Simulation summary

1. Fm-3m RbF(100) on P63/m Si3N4(10-10): r2SCAN+rVV10 work of separation 1.47 J/m², shortest distance across 1.69 Å, interface dipole -3.98 eV
2. cubic InP (100) on top of tetragonal ThOTe (001): r2SCAN+rVV10 work of separation 0.549 J/m², shortest distance across 3.08 Å, interface dipole 0.101 eV
3. Pm-3m Ti3AlN(110) on F-43m BN(110): r2SCAN+rVV10 (remark: this method failed a lab check: work of separation) work of separation 2.77 J/m²
4. orthorhombic SrNbO3 (101) on top of cubic SrO (100): r2SCAN+rVV10 (remark: this method failed a lab check: work of separation) work of separation 1.33 J/m²
5. I4/mmm In(101) on Pmc21 AlInN2(100) [wurtzite (11-20)], fit 3: r2SCAN+rVV10 (remark: this method failed a lab check: work of separation) work of separation 1.62 J/m²
6. tetragonal MgF2 (110) on top of cubic HfO2 (110), fit 3: r2SCAN+rVV10 work of separation 1.17 J/m², shortest distance across 2.01 Å, interface dipole 2.79 eV
7. Fm-3m KCl(100) on Fm-3m SrS(100): r2SCAN+rVV10 work of separation 0.657 J/m², shortest distance across 3.07 Å, interface dipole -0.759 eV
8. orthorhombic Si2N2O (010) on top of layered LiNbO2 (0001): r2SCAN+rVV10 work of separation 1.09 J/m², shortest distance across 1.96 Å, interface dipole 2.44 eV
9. cubic BaSe (100) on top of cubic BaS (100): r2SCAN+rVV10 work of separation 0.887 J/m², shortest distance across 3.23 Å, interface dipole 0.408 eV
10. rock-salt MgO (100) on top of rock-salt NiO (100): r2SCAN+rVV10 work of separation 2.64 J/m², shortest distance across 2.09 Å, interface dipole -1.01 eV
11. hexagonal CdS (11-20) on top of cubic CdTe (110): r2SCAN+rVV10 work of separation 0.216 J/m², shortest distance across 2.61 Å, interface dipole 0.117 eV
12. rock-salt NiO (100) on top of TiO2 (100) [P4_2/mnm]: r2SCAN+rVV10 work of separation 1.13 J/m², shortest distance across 1.95 Å, interface dipole -1.52 eV
13. CsCl-type TbZn (110) on top of hexagonal AlN (11-20): r2SCAN+rVV10 (remark: this method failed a lab check: work of separation) work of separation 1.83 J/m²
14. fcc Ni (110) on top of fcc Cu (110), fit 3: r2SCAN+rVV10 work of separation 4.82 J/m², shortest distance across 2.43 Å, contact potential -0.210 eV
15. cubic VN (100) on top of orthorhombic CrB (111), fit 3: r2SCAN+rVV10 work of separation 2.18 J/m², shortest distance across 2.00 Å, contact potential -1.32 eV
16. bcc W (111) on top of hexagonal ZrNi3 (0001), fit 2: r2SCAN+rVV10 work of separation 4.21 J/m², shortest distance across 2.37 Å, contact potential -0.486 eV